{"formula": "RuCs₂O₂Cl₄", "sg": "I4/mmm", "case": "(100) facet, 7.2 Å thin film", "xc": "GGA-PBEsol", "valence band maximum below the vacuum level [eV]": 6.27}
{"formula": "SiTe", "sg": "C2", "case": "sheet, 3 layers", "xc": "r2SCAN+D3(BJ)", "valence band maximum below the vacuum level [eV]": 4.31}
{"formula": "ZrLu₂O₅", "sg": "Cmcm", "case": "(001) facet, 16.1 Å thin film", "xc": "GGA-PBEsol", "valence band maximum below the vacuum level [eV]": 4.53}
{"formula": "TaAsO5", "sg": "P4/n", "case": "(100) surface, 6.6 Å film", "xc": "GGA-PBEsol", "valence band maximum below the vacuum level [eV]": 8.10}
{"formula": "YHBrI", "case": "point defect V_H[0] in a sheet, 36 atoms per supercell", "xc": "r2SCAN+rVV10", "remark": "doubtful", "valence band maximum below the vacuum level [eV]": 4.27}
{"formula": "InMnCsCl₆", "sg": "P312", "case": "(112̄0) facet, 6.5 Å thin film", "xc": "r²SCAN", "valence band maximum below the vacuum level [eV]": 6.66}
{"formula": "Zr₃Hf₂S₇Se₃", "case": "point defect Sn_Hf (next to 2 S and 4 Se) in a sheet, 1 out of 4", "xc": "HSE", "valence band maximum below the vacuum level [eV]": 6.67}
{"formula": "Ce₂N₂Se", "sg": "P3̄m1", "case": "(112̄0) facet, 5.8 Å thin film", "xc": "r²SCAN", "valence band maximum below the vacuum level [eV]": 4.30}
{"formula": "CsHgBrI2", "sg": "P21/m", "case": "(010) surface, 13.4 Å film", "xc": "LDA", "valence band maximum below the vacuum level [eV]": 6.24}
{"formula": "ScSbO₄", "sg": "P2₁/c", "case": "(001) facet, 10.5 Å thin film", "xc": "LDA", "valence band maximum below the vacuum level [eV]": 6.94}
{"formula": "Zn₂CdSe₂Te", "sg": "P3m1", "case": "(112̄0) facet, 6.3 Å thin film", "xc": "r²SCAN", "valence band maximum below the vacuum level [eV]": 5.79}
{"formula": "AgCdGaTe3", "sg": "Cm", "case": "(010) surface, 6.7 Å film", "xc": "HSE", "valence band maximum below the vacuum level [eV]": 5.60}
{"formula": "KZnP", "sg": "P-6m2", "case": "(11-20) surface, 12.1 Å film", "xc": "GGA-PBEsol", "valence band maximum below the vacuum level [eV]": 3.72}
{"formula": "PbZrO₄", "sg": "I4₁md", "case": "(110) facet, 4.9 Å thin film", "xc": "r2SCAN+rVV10", "valence band maximum below the vacuum level [eV]": 7.98}
{"formula": "SnGeSe₃", "sg": "P2₁/c", "case": "ultrathin sheet, 2-layer stack", "xc": "HISS", "valence band maximum below the vacuum level [eV]": 5.78}
{"formula": "Zn₆Se₅Te", "sg": "P31m", "case": "(101̄0) facet, 18.1 Å thin film", "xc": "LDA", "valence band maximum below the vacuum level [eV]": 5.73}
{"formula": "LiCs₂Sb", "sg": "Cmcm", "case": "(010) facet, 8.7 Å thin film", "xc": "rev-vdW-DF2", "valence band maximum below the vacuum level [eV]": 1.70}
{"formula": "MnS2", "sg": "P-3m1", "case": "sheet, 2 layers", "xc": "HSE", "valence band maximum below the vacuum level [eV]": 6.02}
{"formula": "Cd₄SSe₂Te", "sg": "I4̄2m", "case": "(100) facet, 12.2 Å thin film", "xc": "GGA-PBEsol", "remark": "doubtful: the cell's symmetry or starting geometry may have kept it from a lower structure", "valence band maximum below the vacuum level [eV]": 4.90}
{"formula": "LaCa₂SbO₆", "sg": "P2₁/c", "case": "(001) facet, 8.2 Å thin film", "xc": "HSE", "remark": "doubtful: the cells may differ in a second way, such as a distortion that only some of them made, so their differences needn't come from the stated change", "valence band maximum below the vacuum level [eV]": 5.65}
{"formula": "scheelite-type gadolinium orthovanadate", "case": "(001) facet, 11.3 Å thin film", "xc": "HSE", "valence band maximum below the vacuum level [eV]": 8.23}
{"formula": "MoTaSe₃Te", "sg": "Cm", "case": "ultrathin sheet, layer count 1", "xc": "r2SCAN+D3(BJ)", "valence band maximum below the vacuum level [eV]": 5.36}
{"formula": "Ga₂In₃P₅", "sg": "Imm2", "case": "(100) facet, 8.0 Å thin film", "xc": "r²SCAN", "valence band maximum below the vacuum level [eV]": 5.50}
{"formula": "Ga2Te5", "sg": "C2/m", "case": "sheet, 1 layer", "xc": "HSE06+D3", "valence band maximum below the vacuum level [eV]": 5.30}